| compound | system | method | remark | ¹⁷O quadrupolar coupling constant C_Q [MHz] |
|---|---|---|---|---|
| a-InGaZnO4 (cooling rate 270 K/ps) | O atom (bonded to 1 Ga and 2 Zn; 3.60 Å from the defect) at interstitial H (charge +1; as a hydroxyl; nearest metals Ga at 2.5 Å, Ga at 2.6 Å, Ga at 2.7 Å, In at 2.8 Å and Zn at 2.8 Å) | LAK on r2SCAN geometries | such values missed their lab check; a learned potential made the glass | 3.62 |